First-principles data

With hybrid DFT (HSE06), we obtain for BaPO3F [P21/c] an electronic contribution to the dielectric constant of 2.54, an index of refraction (n) of 1.59, a birefringence magnitude of 0.013, a sub-bandgap reflectance of 0.052 and an α$_{el}$ of 7.30 Å³ per formula unit. With DFT (r2SCAN), we obtain for CaO$_{12}$S$_3$Ti [R3c, no. 161] a frequency of the most intense IR-active phonon of 908 1/cm, an absolute infrared intensity of the most intense band of 3964 km/mol, a total IR intensity of 21343 km/mol and a largest ω$_{LO}$ among the polar modes of 1326 1/cm. With DFT (r2SCAN), we obtain for La$_4$MgO$_{13}$Si$_3$ [P6$_3$, no. 173] (T = 300 K) a lattice thermal conductivity (κ$_l$) along [100] of 1.6 W/m-K, a κ$_{lat}$ (b axis) of 1.6 W/m-K and a LTC along the c-axis of 1.8 W/m-K. Calculations on O$_9$P$_2$Sr$_2$Ti [Cc, no. 9] with DFT (r2SCAN) yield an enthalpy of formation of -3.10 eV/atom. Calculations on Al$_2$Fe$_3$Si$_4$ [Cmcm, no. 63] with DFT (r2SCAN) yield a thermal pressure coefficient along the a axis at room temperature of 4.2 MPa/K, a temperature derivative of thermal pressure in the b direction at room temperature of 4.8 MPa/K and a thermal pressure coefficient along the c axis at room temperature of 4.9 MPa/K. Calculations on Cl$_5$Cs$_2$IrO [Cmcm, no. 63] with r2SCAN+rVV10 (remark: without LO-TO splitting) yield a highest optical phonon frequency at Γ of 819 1/cm. With r2SCAN+rVV10 and r2SCAN, we obtain for CuGaI$_4$ [I-4, no. 82] an elastic constant C$_{11}$ of 21.7 GPa, an elastic constant C$_{12}$ of 6.3 GPa, an elastic constant C$_{13}$ of 13.8 GPa, an elastic constant C$_{33}$ of 27.6 GPa, an elastic constant C$_{44}$ of 15.8 GPa and an elastic constant C$_{66}$ of 9.8 GPa. With r2SCAN+rVV10 and PBEsol+U, we obtain for As$_2$MnSr$_2$ [Ibam, no. 72] an electronic contribution to the dielectric constant of 9.36, a phonon contribution to the static permittivity of 7.01, an index of refraction (n) of 3.06, a birefringence magnitude of 0.224, a sub-bandgap reflectance of 0.257 and an α$_{el}$ of 23.6 Å³ per formula unit.